hydrogenated a-SiCN containing 39 atom % H (Si36N22C28H54 supercell), reaction Si-CH3 + HBr → Si-Br + CH4 of one molecule with one Si-CH3 bond, for one representative 1.86 Å Si–C bond, attacked Si coordinated by 2 N and 2 C, leaving C by 3 H and 1 Si, at 110°, 110° and 113° to the breaking bond | r2SCAN+rVV10 (remark: the glass is a bond-switching model; the highest of 2 saddles) | ZPE(TS) − ZPE(free gas) − ZPE(empty glass) 0.02 eV